Computed values

Formula; Case; Method; Remark; Result
aqueous cleavage of the Si-O bond of Si(CH=CH2)(OH)2-OSiH3 (a cluster model of a low-k film or a silane's monolayer) by HF with H3O⁺; 1 M pre-complexed etchant, +3 explicit H2O, associative route; ωB97M-V/SMD//B3LYP-D4; "this method missed its lab check; the change with temperature is unreliable"; "Gibbs free energy barrier at 80 °C (largest rise from the reactants or any preceding minimum) 72.8 kJ/mol; log10 of the Eyring rate constant per bond (s⁻¹) at 80 °C and 1 M preassociated etchant 2.1"
Si-H cleavage reaction between F⁻(aq) and the Si(GeH3)2(SiH3)-H cluster model of SiGe; 3 added explicit waters, c(etchant) = 1 mol/L, along the associative path; ωB97M-V/SMD//B3LYP-D4; "this method missed its lab check; the change with temperature is unreliable"; "Gibbs free energy barrier at 80 °C (largest rise from the reactants or any preceding minimum) 140.7 kJ/mol; per-bond log10 TST rate (rate in s⁻¹) for 1 M etchant at T = 80 °C -7.9"
the aqueous cleavage of the Si-Si bond of Si(SiH3)2(OH)-SiH3 (a cluster model of silicon) by HF with acetic acid; 3 further explicit waters, etchant at 1 mol/L, its parts already together, associative path; ωB97M-V/SMD//B3LYP-D4; "this method missed its lab check; the change with temperature is unreliable"; "Gibbs free energy barrier at 80 °C (largest rise from the reactants or any preceding minimum) 97.6 kJ/mol; log10 of the Eyring rate constant per bond (s⁻¹) at 80 °C and 1 M preassociated etchant -1.6"
reaction Si(OH)3-SiH3 + HCl (Si-Si cleavage, aqueous, Si cluster model); extra explicit H2O: 3, etchant: 1 mol/L, preassociated, pathway: direct, no adduct; ωB97M-V/SMD//B3LYP-D4; "this method missed its lab check; the change with temperature is unreliable"; "Gibbs free energy barrier at 80 °C (largest rise from the reactants or any preceding minimum) 129.5 kJ/mol; log10 of the Eyring rate constant per bond (s⁻¹) at 80 °C and 1 M preassociated etchant -6.3"
Al-O bond breaking by F⁻(aq) in Al2O3 modeled as an Al(OH)F(H2O)-OAl(OH)2(H2O) cluster; with 3 extra explicit water molecules and 1 M etchant, route where the new group first attaches to the metal; ωB97M-V/SMD//B3LYP-D4; "this method missed its lab check; the change with temperature is unreliable; the metal has fewer neighbors than in many solids, so may react far more easily than its film; the metal may hold too few waters; ωB97M-V's barriers on metals are below measured ones; forms with a further bridge, which can be much lower, were left out"; "Gibbs free energy barrier at 80 °C (largest rise from the reactants or any preceding minimum) 27.7 kJ/mol; per-bond log10 TST rate (rate in s⁻¹) for 1 M etchant at T = 80 °C 8.8"
aqueous cleavage of the Si-O bond of Si(CH3)3-OSi(OH)3 (a cluster model of a silylated oxide or low-k film) by water (helped by acetic acid); explicit solvation by 3 extra waters, 1 molar etchant, direct channel, not via an adduct; ωB97M-V/SMD//B3LYP-D4; "this method missed its lab check; the change with temperature is unreliable"; "Gibbs free energy barrier at 80 °C (largest rise from the reactants or any preceding minimum) 99.5 kJ/mol; per-bond log10 TST rate (rate in s⁻¹) for 1 M etchant at T = 80 °C -1.9"
aqueous cleavage of the Si-O bond of Si(OH)3-OAs(OH)2 (a cluster model of arsenic-doped oxide) by HF with H3O⁺; 1 M pre-complexed etchant, +3 explicit H2O, associative route; ωB97M-V/SMD//B3LYP-D4; "this method missed its lab check; the change with temperature is unreliable"; "Gibbs free energy barrier at 80 °C (largest rise from the reactants or any preceding minimum) 61.0 kJ/mol; log10 of the Eyring rate constant per bond (s⁻¹) at 80 °C and 1 M preassociated etchant 3.8"
the aqueous cleavage of the Si-H bond of Si(SiH3)F2-H (a cluster model of silicon) by F⁻; 3 further explicit waters, etchant at 1 mol/L, associative path; ωB97M-V/SMD//B3LYP-D4; "this method missed its lab check; the change with temperature is unreliable"; "Gibbs free energy of activation ΔG‡ at 80 °C for the greatest climb from the reactants or any previously reached minimum (whether or not on the path) 94.2 kJ/mol; per-bond log10 TST rate (rate in s⁻¹) for 1 M etchant at T = 80 °C -1.1"